First-principles data

hybrid DFT (HSE06) gives the (110) facet of Ca4PdAg (P4/mcc) (thickness t = 10.4 Å) (remark: doubtful: it includes the strain energy of another functional's geometry) a surface energy of 0.57 J m-2.
DFT (PBEsol) gives a neutral Au vacancy (next to 6 Au, 2 La and 4 Zn) in LaAu7Zn5 (C2) (26-atom cell) an electronic density of states near the Fermi level (within about 0.4 eV) of 0.364 states/eV per atom.
DFT (r2SCAN) predicts that a neutral Ta-on-Nb antisite (site 3 of 3) in Ta8Nb5 (P-1) (26-atom supercell, Ta-rich conditions) has an E_form of 0.03 eV.
DFT (r2SCAN) predicts that AuAgS4 (P2/c) has a cell volume per atom of 20.8 Å^3/atom.
DFT (PBEsol) gives Ga substituting for Al (site 1 of 3) in TiAl5 (C2/m) (1 in 30) a substitution energy E_sub of 0.05 eV.
GW (G₀W₀@r2SCAN) predicts that K2MgSnTe4 (I-42m) has a computed band-gap energy of 2.25 eV.
hybrid DFT (HSE06) gives C substituting for P in Ta4CoP (P4/mcc) (1 in 4) (remark: doubtful: it includes the strain energy of another functional's geometry) a substitution energy E_sub of 2.79 eV.
PET-OMAD-S (machine-learned potential) predicts that the (110) facet of antifluorite dicalcium stannide (thickness t = 10.6 Å) has a surface energy of 0.62 J m-2.
DFT-LDA predicts that a (110) film of CV2 (thickness ≈ 7 Å) has an electronic density of states near the Fermi level (within about 0.2 eV) of 0.957 states/eV per atom.
DFT (r2SCAN) gives a Sn substitutional on As in BaTiAs2O8 (P-3) (1/6 substitution) a lattice parameter a of 5.185 Å, a cell length c of 7.522 Å, a doped-site bond distance d_avg, averaged over the 4 nearest neighbours of 1.943 Å and a relative change in mean atomic volume of 1.441 %.
HISS+SOC predicts that Y4PtCu3 (Pmm2) has a computed band-gap energy of 0.00 eV.
HSE12s predicts that the (010) facet of GdScO3 (gadolinium scandate) (P21/m) (thickness t = 7.7 Å) has a computed band-gap energy of 4.69 eV.
DFT (PBEsol) predicts that In3NSb2 (I-4m2) has an electronic density of states near the Fermi level (within about 0.2 eV) of 0.345 states/eV per atom.
HISS predicts that the (001) facet of Cs2MnSnTe4 (Fddd) (thickness t = 19.0 Å) has a computed band-gap energy of 1.80 eV.
TM predicts that the (100) facet of Zr3Ta2C5 (C2/m) (thickness t = 4.7 Å) has an electronic density of states near the Fermi level (within about 0.2 eV) of 0.919 states/eV per atom.
DFT-LDA predicts that a Mo substitutional on Se (site 2 of 2) in 3R-gallium selenide (1/14 substitution) (remark: doubtful: the moment doesn't fit the electron count, so bands are partly filled on this k-mesh) has a total spin magnetic moment of the cell of 2.38 Bohr magnetons and a maximum atom-resolved spin moment of 1.859 Bohr magnetons.